We ran r²SCAN on a neutral S-on-Te antisite (STe) (site 2 of 3) in ordered SnS1.25Te0.75 (Pm) (24-atom supercell, elemental reference states) (remark: doubtful: it includes the strain energy of another functional's geometry) and found that its defect formation energy is -0.75 eV.
When a neutral W interstitial (W_i) in HfW2C2 (R-3m) (35-atom supercell, elemental reference states) is calculated with PET-OMat-S (machine-learned potential), the defect formation energy is 5.87 eV.
When a neutral Zn-on-Si antisite (ZnSi) in SrCaZn2Si2 (P-3m1) (24-atom supercell, elemental reference states) is calculated with r²SCAN+SOC, the defect formation energy is 1.17 eV.
We ran HSE on a neutral missing La atom (VLa) (11-fold site) in La2AgGa2 (C2/m) (30-atom supercell, elemental reference states) (remark: doubtful: it includes the strain energy of another functional's geometry) and found that its defect formation energy is 3.22 eV.
We ran GGA-PBEsol on a neutral missing O atom (Va_O) (next to 2 V and 1 W) in W2TiVO8 (P2/m) (24-atom supercell, elemental reference states) (remark: not the ground state; doubtful) and found that its defect formation energy is 5.81 eV.
We ran PET-OMAD-S (machine-learned potential) on a neutral missing Pt atom (VPt) (site 1 of 7) in Ru5Pt7 (Cm) (Pt-rich limit, 36-atom supercell) and found that its defect formation energy is 1.70 eV.
When a neutral missing N atom (VN) (next to 2 Mg and 4 Zr) in MgZr4N5 (I4/m) (30-atom supercell, elemental reference states) is calculated with GGA-PBEsol, the defect formation energy is 3.79 eV.
When a neutral missing N atom (VN) (next to 6 Zr) in ordered Hf0.25Zr0.75N (P-6m2) (32-atom supercell, elemental reference states) is calculated with HSE (remark: doubtful: it includes the strain energy of another functional's geometry), the defect formation energy is 3.56 eV.
When a neutral missing Cr atom (VCr) (site 2 of 2) in NbMoCr2C2 (P4mm) (24-atom supercell, elemental reference states) is calculated with r²SCAN, the defect formation energy is 2.07 eV.
When a neutral missing Pd atom (VPd) (10-fold site) in Ca2Pd6Ge3 (P31m) (33-atom supercell, elemental reference states) is calculated with GGA-PBEsol, the defect formation energy is 1.45 eV.
When a neutral Ru-on-Ir antisite (next to 6 La and 1 Ru) in La6RuIr2Rh (R3) (30-atom cell, from the pure elements) is calculated with HSE (remark: doubtful: it includes the strain energy of another functional's geometry), the defect formation energy is 1.12 eV.
When a neutral Mg-on-Ge antisite (MgGe) in Mg2ScGe (P4/mmm) (32-atom supercell, elemental reference states) is calculated with PET-OMAD-S (machine-learned potential), the defect formation energy is 1.63 eV.
When a neutral missing S atom (VS) (site 2 of 2) in ordered CdS0.75Se0.25 (P-4m2) (32-atom supercell, elemental reference states) is calculated with r²SCAN+D4, the defect formation energy is 3.23 eV.
We ran SevenNet-l3i5 (machine-learned potential) on a neutral missing Ba atom (VBa) in Ba2OsH6 (Fm-3m) (36-atom supercell, elemental reference states) and found that its defect formation energy is 1.92 eV.
We ran GGA-PBEsol on a neutral missing Cs atom (VCs) in CsGaBiH (P3m1) (36-atom supercell, elemental reference states) (remark: doubtful) and found that its defect formation energy is 2.09 eV.
When a neutral H interstitial in Ti3CuZn2 (P4/mmm) (24-atom cell, from the pure elements) is calculated with GGA-PBEsol, the defect formation energy is -0.61 eV.
We ran SevenNet-l3i5 (machine-learned potential) on a neutral F interstitial (F_i) in GaAl3As3Sb (Pmm2) (32-atom supercell, elemental reference states) and found that its defect formation energy is -3.32 eV.
We ran WC on a neutral missing W atom (VW) (6-fold site) in Ta2WAlC2 (P3m1) (48-atom supercell, elemental reference states) (remark: doubtful: it includes the strain energy of another functional's geometry) and found that its defect formation energy is 0.42 eV.
We ran r²SCAN on a neutral Co-on-Ge antisite in Ba3Co4Ge4 (I-43m) (33-atom cell, from the pure elements) (remark: doubtful: the cells may be in different spin or electronic states, so their differences needn't come from the stated change) and found that its defect formation energy is 1.10 eV.
When a neutral missing Sb atom (VSb) in AuNiSb (F-43m) (24-atom supercell, elemental reference states) is calculated with GGA-PBEsol, the defect formation energy is 2.70 eV.
When a neutral missing Zr atom (VZr) in Sc3ZrSn2 (P-4m2) (24-atom supercell, elemental reference states) is calculated with TM (remark: doubtful: it includes the strain energy of another functional's geometry), the defect formation energy is 1.90 eV.
When a neutral missing Nb atom (VNb) in TiNb2Sb (P42/mmc) (32-atom supercell, elemental reference states) is calculated with HSE (remark: doubtful: it includes the strain energy of another functional's geometry), the defect formation energy is 1.98 eV.
When a neutral missing Ga atom (VGa) (next to 3 P and 1 Sb) in InGaPSb (Cm) (36-atom supercell, elemental reference states) is calculated with r²SCAN, the defect formation energy is 3.31 eV.
When a neutral missing Ga atom (VGa) in NaIn2GaI4 (P2/m) (32-atom supercell, elemental reference states) is calculated with r²SCAN, the defect formation energy is 0.38 eV.
We ran HSE on a neutral missing Si atom (VSi) (site 5 of 9) in Sn2GeSi9 (Pmm2) (48-atom supercell, elemental reference states) (remark: doubtful: it includes the strain energy of another functional's geometry) and found that its defect formation energy is 3.67 eV.
When a neutral missing Y atom (VY) in Sr3MgY3S8 (R-3m) (30-atom supercell, elemental reference states) is calculated with PET-MAD-S 1.6 (machine-learned potential), the defect formation energy is 5.81 eV.
When a neutral In-on-Cu antisite in AgCu4In (F-43m) (24-atom cell, from the pure elements) is calculated with r²SCAN (remark: doubtful), the defect formation energy is 0.27 eV.
When a neutral missing Ga atom (VGa) in ordered Sc0.5Ga0.5N (C2/m) (32-atom supercell, elemental reference states) is calculated with DFT-LDA (remark: doubtful: it includes the strain energy of another functional's geometry), the defect formation energy is 5.15 eV.
When a neutral missing Y atom (VY) (site 2 of 2) in Y2Au2Sn (P42/mnm) (40-atom supercell, elemental reference states) is calculated with HSE (remark: doubtful: it includes the strain energy of another functional's geometry), the defect formation energy is 3.19 eV.
We ran r²SCAN on a neutral Al-on-Ti antisite (AlTi) in TiW2Al5 (P4/mmm) (32-atom supercell, elemental reference states) and found that its defect formation energy is 0.28 eV.
We ran PET-OMat-S+D3(BJ) (machine-learned potential) on a neutral Mo-on-W antisite (MoW) (next to 6 Se) in W3MoSSe7 (Cm) (24-atom supercell, elemental reference states) and found that its defect formation energy is -0.39 eV.
When a neutral Ca interstitial (Ca_i) in Ca2HfPt7P3 (I-4m2) (26-atom supercell, elemental reference states) is calculated with r²SCAN+SOC (remark: doubtful: it includes the strain energy of another functional's geometry), the defect formation energy is 0.86 eV.